First-principles data

Task: estimate the GFN1-xTB (tight binding) result for Td-WSe2 [Pmn21] (remark: doubtful: it relaxed to a cell whose proportions differ from the given one's by over 8%).
Answer: total energy per atom referenced to the 2H (trigonal prismatic) polymorph 3.79 meV atom⁻¹

Task: estimate the r²SCAN+rVV10 result for MoTe2 [P63mc].
Answer: total energy per atom referenced to the 2H (trigonal prismatic) polymorph 8.19 meV atom⁻¹